{"compound": "NiHCl adsorbed on Al/Ni-terminated NiAl(110)", "method": "r2SCAN+rVV10//rev-vdW-DF2", "remark": "the same calculation in rev-vdW-DF2 missed its lab check", "formation energy (against Ni(s) and HCl(g)) [eV]": -0.97}
{"compound": "clean m-HfO2(001)", "system": "C atom (bonded to 3 H and O) of intact adsorbed MeOH, 0.95 nm⁻² coverage", "method": "r2SCAN ΔSCF on r2SCAN+rVV10 geometries", "remark": "not checked against measurements; the surface is metastable, as it has a lower form; at best metastable, as a reacted form is lower", "core-level C 1s binding-energy shift (relative to C bonded to 3 H and O in gaseous MeOH) [eV]": 0.02, "initial-state part of the C 1s shift (relative to C bonded to 3 H and O in gaseous MeOH) [eV]": 1.48, "final-state (screening) part of the C 1s shift (relative to C bonded to 3 H and O in gaseous MeOH) [eV]": -1.46}